An In atom (with a share of the trapped electrons; neighbours O at 2.18, 2.22, 2.24, 2.32 and 2.36 Å; nearest metal In at 2.90 Å; 6.36 Å from the defect) at interstitial H (charge -1; as a hydroxyl; nearest metals In at 2.7 Å, In at 2.9 Å, In at 2.9 Å, In at 3.0 Å and In at 3.2 Å) in In₂O₃ in the amorphous state was studied in DFT-r2SCAN (remark: such values missed their lab check, which had only other elements; a learned potential made the glass; the structure isn't a minimum in HSE06; it may ionize in a larger cell; metals trap two of the electrons, and in HSE06 such forms are almost never as stable as charge +1; includes a lasting rearrangement of the glass; the sign means little, as η is near 1), where its quadrupole coupling constant C_Q of ¹¹⁵In equals -114 MHz and its ηQ equals 0.74.
Within rev-vdW-DF2, SiC adsorbed on Rh(211) is found to have an adsorbate net charge from Bader charge analysis of 0.18 e, an adsorbate-induced work function change, one adsorbate per 1.07 nm² of 0.02 eV and a wavenumber of the stiffest harmonic adsorbate mode of 588 cm^-1.
Within DFT-r2SCAN, Al at the coincidence-site-lattice interface Ru(0001)/β-Si₃N₄(0001) (substituting on the most open Ru site, one solute atom per 1.58 nm², matched at 25:3 surface cells, rotated by 30°, Si3N4 strained by 2.6% and 2.6%) (remark: not checked against measurements; an idealized interface, with no sites tried inside the Si3N4) is found to have a solute segregation energy, referenced to a substitutional site in bulk Ru (negative values favour segregation) of -0.71 eV.
the gas-phase reaction MoOCl4 + Si(OH)2(OSiH3)2 → MoO(OSi(OH)(OSiH3)2)Cl3 + HCl (second reactant: a molecular model of a geminal silanol; surface modeled: silica) was studied in transition-state theory with Eckart tunneling on PW6B95-D3(BJ)//ωB97X-D3(BJ) (remark: not checked against measurements), where its log₁₀[k∞(100 °C)/(cm³ molec⁻¹ s⁻¹)] equals -17.3, its log₁₀[k∞(200 °C)/(cm³ molec⁻¹ s⁻¹)] equals -17.2, its log₁₀[k∞(300 °C)/(cm³ molec⁻¹ s⁻¹)] equals -17.1 and its log₁₀[k∞(400 °C)/(cm³ molec⁻¹ s⁻¹)] equals -17.0.
One impact of a neutral 35 eV Ar atom on monoclinic HfO₂(-111) after fluorination to a coverage of 18.3 F/nm² (incident along the normal, aimed at a point 0.1 Å from the highest Hf atom, on a line that passes 0.54 Å from F 1.8 Å above the top and 0.10 Å from Hf at the top, slab at 0 K) was studied in PBEsol on r2SCAN geometries (remark: not checked against measurements; one trajectory, not a mean), where its energy of the relaxed post-impact slab and all outgoing species at rest, relative to the initial slab plus the isolated projectile equals 1.79 eV.
Within PBEsol + Boltzmann transport with a constant relaxation time, NbIrSi in Pnma (r2SCAN structure, axes b < a < c) (remark: the same calculation in r2SCAN missed its lab check on Hall coefficients for a constant mean free path; a component's sign depends on the scattering that is assumed) is found to have an ordinary Hall coefficient for B ∥ a and ωcτ ≪ 1 at 295 K (RH < 0 for electrons) of -3.97 ×10⁻¹⁰ m³/C, an ordinary Hall coefficient R0 at 295 K in a weak field parallel to b (negative for electron-like carriers) of 1.05 ×10⁻¹⁰ m³/C, an ordinary Hall coefficient R0 in the low-field limit (T = 295 K, H ∥ c, negative for electrons) of -17.8 ×10⁻¹⁰ m³/C and an ordinary ⟨RH⟩ (295 K, B → 0, orientation average) of -6.91 ×10⁻¹⁰ m³/C.
Within rev-vdW-DF2, the reaction HCO* → CH* + O* on Mo(110) precovered with 10.7 O per nm² (1.12 nm² cell) (remark: this method missed its lab check on clean surfaces' barriers; the layer has a lower arrangement that the search missed; the barrier may be far too high, as the path may not begin at the reactant's lowest pose) is found to have an activation energy from the adsorbed reactant of 1.25 eV, an activation barrier for the back reaction starting from separately adsorbed products of 2.64 eV and a transition-state destabilization relative to the clean surface, both energies referenced to the gas (positive = less stable) of 1.40 eV.
solid Ta2(OiPr)8(OMe)2 (molecular crystal, space group P-1, 1 formula unit per primitive cell) was studied in r2SCAN-D4//rev-vdW-DF2 (remark: the same calculation in rev-vdW-DF2 missed its lab check on differences between like compounds; melting and decomposition are ignored; this method overstates metal-organics' vapor pressures, on average over tenfold; a very soft mode may overstate the entropy and pressure), where its decadic logarithm of the saturation pressure p_sat in Pa at 25 °C equals -2.4, its decadic logarithm of the saturation pressure p_sat in Pa at 100 °C equals 2.0, its decadic logarithm of the saturation pressure p_sat in Pa at 150 °C equals 4.1, its decadic logarithm of the saturation pressure p_sat in Pa at 200 °C equals 5.8 and its temperature at which the vapour pressure of the solid reaches 1 Torr equals 376 K.
a near-interface Si dangling bond backed by three O, SiO₂ on Si₀.₅Ge₀.₅(001) strained to Si (3.6 Å into the amorphous SiO2 from interface 2, total charge 0, reaction: Si• + H2O → Si-OH + H) was studied in LC-ωPBE (remark: one path at one site in one model; an end point may not be fully relaxed; more than one step, with one saddle converged; the path dips below its end; not checked against measurements), where its reverse barrier equals 1.07 eV.
Within harmonic transition-state theory on r2SCAN+rVV10//rev-vdW-DF2, the reaction CHCHCCO* → CHCHC* + CO* on Ir(111) (remark: the same calculation in rev-vdW-DF2 missed its lab check on barriers) is found to have a decadic logarithm of the forward rate coefficient in s⁻¹ at 200 °C of 11.3, a decadic logarithm of the forward rate coefficient in s⁻¹ at 300 °C of 11.7, a decadic logarithm of the forward rate coefficient in s⁻¹ at 400 °C of 12.0 and a log10 of the site-normalized backward rate constant in s⁻¹ at unit coverages, 300 °C of 1.3.
gaseous AsH2(CF3) (name: (trifluoromethyl)arsine) was studied in ωB97M-V//ωB97X-D3(BJ) (remark: not checked against measurements; the ion is at best metastable), where its adiabatic electron affinity equals -0.28 eV and its anion vertical electron detachment energy (VEDE) equals 1.34 eV.
Within scalar-relativistic Hartree-Fock, a single gas-phase pair of neutral Xe and Hg atoms (lowest electronic state found, relative to the separate atoms) (remark: not checked against measurements) is found to have a pair interaction energy at an interatomic distance of 0.9 Å of 595.8 eV, a pair interaction energy at an interatomic distance of 1 Å of 380.0 eV, a pair interaction energy at an interatomic distance of 1.1 Å of 244.8 eV, a pair interaction energy at an interatomic distance of 1.2 Å of 160.2 eV, a pair interaction energy at an interatomic distance of 1.3 Å of 106.9 eV and a pair interaction energy at an interatomic distance of 1.4 Å of 72.62 eV.
An O atom (bonded to 2 In and 2 Zn; 3.81 Å from the defect) at interstitial H (charge -1; as H on metal; nearest metals Zn at 1.6 Å, Zn at 1.9 Å, Zn at 2.1 Å, Zn at 2.3 Å and Zn at 3.0 Å) in In-Ga-Zn oxide (amorphous, 2:1:3 metal atomic ratio) was studied in DFT-r2SCAN (remark: such values missed their lab check; a learned potential made the glass; usually not the lowest form at this charge; the sign means little, as η is near 1), where its oxygen-17 quadrupolar coupling C_Q equals 1.56 MHz and its ηQ equals 0.94.
Within ωB97X-D3(BJ), gaseous Ru(CO)3(NH3)⁺ (doublet, cation of: amminetricarbonylruthenium) is found to have a θ_max(C–Ru–N) of 180 °.
Within LAK, an O vacancy in an W(110)/amorphous HfO₂/W(110) stack with 6.2 more O per nm² (3.6 Å from the electrode's outer plane at interface 2, in the amorphous HfO2, at a site bonded to 4 Hf, 8.8×10¹³ per cm²) (remark: one site in one model; only its sign was checked against measurements) is found to have an electron barrier shift (positive for an increase in effective work function) of 0.04 eV.
Within DFT-HSE06, interstitial Cl in loosely packed, low-density amorphous InGaZnO₄ (5.53 g/cm³) (at a site where it rests at charge -1 as a chloride ion, with Cl bonded to In at 2.55 Å, In at 2.71 Å, Fermi level at the conduction band minimum, against ½Cl2) (remark: a learned potential made the glass; not checked against measurements; one site in one model) is found to have a formation energy at charge -1 of -1.19 eV.
Within rev-vdW-DF2//r2SCAN+rVV10, the reaction AlCl2* + F* → Al vacancy + AlFCl2(g) at a top Al atom (originally bonded to 2 O and 2 F) on amorphous Al₂O₃ (7.2 F nm⁻²) (1.11 nm² cell) (remark: not checked against measurements; a state may be metastable; one patch of a glass that a learned potential made; the surface is metastable, as it has a lower form) is found to have a ΔE_des of the etch product of 2.67 eV.
the reaction CH2OH* → CH2* + OH* on Si/Ti-terminated C54-TiSi2(131) (axes a < b < c) was studied in optB88-vdW//rev-vdW-DF2 (remark: not checked against measurements), where its reaction energy at infinite separation of the adsorbed species equals -1.61 eV.
Within DFT-r2SCAN, V_O near the a-ZrO₂/a-Al₂O₃ interface (3.1 Å into the amorphous ZrO2 from interface 2, at a site bonded to 2 Zr) (remark: one site in one model; the glass itself may hold the carrier; a lower structure may be missing; the same calculation in HSE06 missed its lab check) is found to have an E(+2/+1) − EV, with EV of amorphous ZrO₂ of 3.19 eV.
Within ωB97M-V//ωB97X-D3(BJ), the gas-phase dissociative ionization e⁻ + Sn(OH)(dmap) → Sn(dmap)⁺ + OH + 2 e⁻ (dmap: 1-dimethylamino-2-propoxo) (remark: not checked against measurements) is found to have a 0 K thermochemical threshold energy of 9.52 eV.
an isolated pair of neutral Zr and Sb atoms (lowest electronic state found, classical scattering by the repulsive part of the potential, Sb striking Zr at rest, by laboratory energy) was studied in scalar-relativistic r2SCAN (remark: not checked against measurements), where its stopping cross section due to elastic nuclear collisions at 233 eV equals 628 eV Å², its stopping cross section due to elastic nuclear collisions at 700 eV equals 1170 eV Å², its stopping cross section due to elastic nuclear collisions at 2335 eV equals 2140 eV Å² and its stopping cross section due to elastic nuclear collisions at 7004 eV equals 3450 eV Å².
the gas-phase reaction SiHMe3 + NH3 → SiMe3(NH2) + H2 was studied in r2SCAN-D4//PBE0-D3(BJ) (remark: not checked against measurements; the barrier from the reactants' complex may be much higher), where its apparent enthalpy barrier of the single step at 298 K, relative to infinitely separated reactants equals 160.7 kJ mol⁻¹.
The Vac(N)-Vac(Si) associate in β-Si₃N₄ (on the N site with 3 Si neighbours at a mean 1.73 Å, net spin 3 μB at charge +2 and 2 μB at charge +1) was studied in HISS + one-dimensional multiphonon theory with HSE06 coupling (remark: the same atoms are lower as another defect; the spin is unsure; a real capture probably passes through an excited state; such values missed their lab check badly, and real capture can be far faster), where its direct non-radiative multiphonon capture cross-section for holes at 300 K, defect initially in charge state +1 equals 1.2e-18 cm².
Within DFT-r2SCAN, an H atom (neighbours Zn at 1.70 Å (which has 3 O), Zn at 1.92 Å (3 O), Ga at 2.00 Å (4 O); nearest O at 2.57 and 2.68 Å) at an O vacancy holding two H (charge +2; as one H on metal and a hydroxyl; the missing O was bonded to 1 In, 1 Ga and 2 Zn; nearest metals Zn at 1.7 Å, Ga at 2.0 Å, Zn at 2.1 Å, In at 3.0 Å and Ga at 3.4 Å) in In-Ga-Zn oxide (amorphous, 3:1:2 metal atomic ratio) (remark: such values missed their lab check, which had only other elements; a learned potential made the glass; includes a lasting rearrangement of the glass) is found to have a nuclear quadrupole coupling constant C_Q of ²H of 0.043 MHz and a ηQ of 0.87.
the Al adatom on Al-terminated L12 Al3Sc(110) (ideal cut, lowest-energy termination) was studied in PBEsol + transition-state theory with r2SCAN vibrations (remark: the same calculation in r2SCAN missed its lab check on pure metals' adatoms), where its log10 of the defect diffusion coefficient in cm²/s at 300 °C perpendicular to [001] equals -7.6, its log10 of the surface diffusion coefficient for mass transport times layer thickness, δD_s in cm³/s, at 100 °C across [001] for the stoichiometric crystal equals -21.5, its log10 of the surface diffusion coefficient for mass transport times layer thickness, δD_s in cm³/s, at 300 °C across [001] for the stoichiometric crystal equals -17.2 and its log10 of the surface diffusion coefficient for mass transport times layer thickness, δD_s in cm³/s, at 400 °C across [001] for the stoichiometric crystal equals -16.0.
Within PBE0-D3(BJ)//ωB97X-D3(BJ), the gas-phase dissociative ionization e⁻ + AsPhCl2 → AsPhCl + Cl⁺ + 2 e⁻ (remark: not checked against measurements) is found to have a 0 K thermochemical threshold energy of 16.14 eV.
Within scalar-relativistic r2SCAN, a single gas-phase pair of neutral Zn and Bi atoms (lowest electronic state found, classical scattering by the repulsive part of the potential, Bi striking Zn at rest, by laboratory energy) (remark: not checked against measurements) is found to have a stopping cross section due to elastic nuclear collisions at 420 eV of 734 eV Å², a stopping cross section due to elastic nuclear collisions at 1259 eV of 1430 eV Å², a stopping cross section due to elastic nuclear collisions at 4196 eV of 2720 eV Å² and a stopping cross section due to elastic nuclear collisions at 12589 eV of 4500 eV Å².
Within ωB97M-V//ωB97X-D3(BJ), the gas-phase dissociative ionization e⁻ + SiH2(NCMe) → SiH(NCMe) + H⁺ + 2 e⁻ (NCMe: acetonitrile) (remark: not checked against measurements) is found to have a 0 K thermochemical threshold energy of 16.62 eV.
Co at the coincidence boundary between Ru (0001) and TiN (001) (one solute atom per 1.01 nm², matched at 16:11 surface cells, rotated by 4.3°, TiN strained by 3.1% and -0.2%) was studied in RPBE (remark: not checked against measurements; an idealized interface, with no sites tried inside the TiN), where its segregation energy at the preferred site with respect to the substitutional position in bulk Ru (negative = exothermic) equals -0.88 eV.
Within TASK, V_O near the Al₂O₃/GaN(0001) interface (3.6 Å into the amorphous Al2O3 from interface 1, the Ga face, (0001), of GaN against Al2O3, at a site bonded to 3 Al) (remark: one site in one model; a lower structure may be missing; the same calculation in HSE06 missed its lab check) is found to have a (+2/0) charge transition level above the VBM of GaN of 2.36 eV.
Within r2SCAN + a Boltzmann size-effect model, LuOs₂Si₂ in I4/mmm (averaged over orientations, single crystal with fully diffuse surfaces) (remark: not checked against measurements; its bulk resistivity comes from a calculation that missed its lab check) is found to have a 295 K resistivity of a 5 nm-thick film of 32.0 uOhm cm, a 295 K resistivity of a 10 nm-thick film of 25.9 uOhm cm, a 295 K resistivity of a 20 nm-thick film of 22.8 uOhm cm and a 295 K resistivity of a 50 nm-thick film of 21.1 uOhm cm.
Within DFT-HSE06, Re(Si) in zincblende SiGe in F-43m (an ordered alloy, net spin 2 μB at charge +1 and 1 μB at charge 0) (remark: such barriers missed their lab check, and real ones can be far lower) is found to have a classical barrier for hole capture at charge state 0 (configuration-coordinate diagram) of 0.00 eV and a Marcus-theory energy barrier to hole capture, initial charge 0 of 0.00 eV.